Simulation summary

| Compound | Space group | System | Functional | Remark | Activation energy of diffusion at a fixed vacancy concentration [eV] |
|---|---|---|---|---|---|
| MoC (molybdenum monocarbide) | No. 187 | vacancy-assisted osmium migration, substitutional on the Mo site, paired with V_Mo | r2SCAN meta-GGA | this method missed its lab check | 3.09 |
| NbSi2 | P6222 | Be migration by the vacancy mechanism, on Si's site, paired with a vacancy of Si | RPBE on r2SCAN geometries | the same calculation in r2SCAN missed its lab check | 0.91 |
| CoSi2 (cobalt disilicide) | No. 225 | vacancy-assisted rhodium migration, substitutional on the Co site, paired with V_Co | r2SCAN meta-GGA | this method missed its lab check; an upper bound | 2.45 |
| TiSi (titanium monosilicide) | No. 62 | vacancy-assisted gallium migration, on the Si site, paired with a V_Si, axes b < c < a | r2SCAN meta-GGA | this method missed its lab check | 3.00 |
| IrAl | No. 221 | vacancy-assisted cadmium migration, substitutional on the Ir site, paired with V_Ir | PBEsol on r2SCAN geometries | the same calculation in r2SCAN missed its lab check; an upper bound | 4.54 |
| MoSi2 (molybdenum disilicide) | No. 139 | vacancy-assisted zirconium migration, substitutional on the Mo site, paired with V_Mo | PBEsol on r2SCAN geometries | the same calculation in r2SCAN missed its lab check; may not be converged with the cell's size; an upper bound | 5.89 |
| Mo2C (dimolybdenum carbide) | No. 60 | vacancy-assisted indium migration, replacing molybdenum, paired with a molybdenum vacancy, with a < c < b | PBEsol on r2SCAN geometries | the same calculation in r2SCAN missed its lab check | 2.58 |
| NbAl3 (niobium trialuminide) | No. 139 | vacancy-assisted cobalt migration, substitutional on the Al site, paired with V_Al | r2SCAN meta-GGA | this method missed its lab check | 1.40 |
| VN (vanadium mononitride) | No. 187 | vacancy-assisted aluminum migration, initial configuration Al on N site plus V(N), ground-state pair has Al shifted to the V site | optB86b-vdW on r2SCAN geometries | the same calculation in r2SCAN missed its lab check; a structure wasn't relaxed in its final electronic state; an upper bound | 2.14 |
| PtAl2 (platinum dialuminide) | No. 225 | vacancy-assisted tin migration, substitutional on the Al site, paired with V_Al | optB86b-vdW on r2SCAN geometries | the same calculation in r2SCAN missed its lab check | 0.71 |
| RhSi (rhodium silicide) | No. 62 | vacancy-assisted osmium migration, replacing rhodium, paired with a rhodium vacancy, b the shortest and c the longest axis | PBEsol on r2SCAN geometries | the same calculation in r2SCAN missed its lab check | 3.10 |
| V2N (divanadium nitride) | No. 162 | vacancy-assisted molybdenum migration, on the V sublattice, in a pair with one V vacancy | optB86b-vdW on r2SCAN geometries | the same calculation in r2SCAN missed its lab check; a lower path may be missing | 2.39 |
| Ta2N (ditantalum nitride) | No. 162 | vacancy-assisted zirconium migration, substitutional on the Ta site, paired with V_Ta | RPBE on r2SCAN geometries | the same calculation in r2SCAN missed its lab check | 3.43 |
| NiSi2 (nickel disilicide) | No. 225 | vacancy-assisted bismuth migration, substitutional on the Si site, paired with V_Si | optB86b-vdW on r2SCAN geometries | the same calculation in r2SCAN missed its lab check; an upper bound | 0.56 |
| Ru2Al3 | No. 139 | vacancy-assisted germanium migration, substitutional on the Al site, paired with V_Al | optB86b-vdW on r2SCAN geometries | the same calculation in r2SCAN missed its lab check; an upper bound | 0.74 |
| V2AlC (vanadium aluminum carbide) | No. 194 | vacancy-assisted platinum migration, substitutional on the Al site, paired with V_Al | RPBE on r2SCAN geometries | the same calculation in r2SCAN missed its lab check | 0.91 |